gaseous SbH(iPr)2⁻, doublet, anion of: hydridodiisopropylantimony | ωB97X-D3(BJ) (remark: the ion is at best metastable) | distance from central Sb to ligand H: 1.756 Å | distance from central Sb to ligand C: 2.303 Å | ∠C–Sb–C: 136 ° | smallest C–Sb–H valence angle: 82 ° | largest C–Sb–H bond angle: 83 °